Computed values

Within DFT (r2SCAN), the (102) surface of Ba2Ag2O5 (P42/m) is found to have an electron work function of 3.56 eV.

HgMnTeO6 (P-31c, No. 163) was studied in DFT (r2SCAN), where its max. atomic moment equals 2.48 Bohr magnetons, its μ_0M equals 0.00 T and its lowest energy among non-FM spin configurations, referenced to FM equals -3 meV per magnetic atom.

Y3N5 (P4/mmm) was studied in DFT (r2SCAN), where its crystallographic density D_x equals 4.27 g/cm^3, its decomposition energy ΔE_d (compound minus competing phases) equals 156 meV/atom, its E_coh equals 5.86 eV per atom and its DOS at the Fermi level equals 0.03 per eV per atom.

Within DFT (r2SCAN), Ag7CuMnGa7O8S8 (P1) is found to have a modulus of elasticity in shear of 13 GPa and a modulus of elasticity of 36 GPa.

The (110) facet of Cd2Si2SbAs3 (C2, No. 5) (against: TiO2) was studied in band alignment (HSE06, as a correction to r2SCAN+rVV10), where its HSE06 conduction band offset at the most stable surface relative to rutile TiO2 equals 0.91 eV, its hole barrier height from rutile TiO2 (HSE06) equals -3.17 eV and its limiting carrier injection barrier from rutile TiO2 (HSE06) equals -3.17 eV.

Within HSE06 with spin-orbit coupling where it matters, over all directions, SrSi4O9 (Ima2) is found to have an electron effective mass m* of 0.51 mₑ.

Cs2Li3Lu9O16 (P-3m1) was studied in DFT (r2SCAN), where its crystallographic density D_x equals 7.52 g/cm^3 and its E_coh equals 6.29 eV per atom.

Within DFT (r2SCAN), the (10-10) facet of TlCu14In7Ga6O28 (P-3, No. 147) is found to have an E_surf of 0.81 J m⁻².